First-principles data

r2SCAN gives Sr$_2$Rh in Fm-3m a stiffness matrix element C44 of 5.20 GPa and a polycrystalline Poisson's ratio ν (Hill average) of 0.334.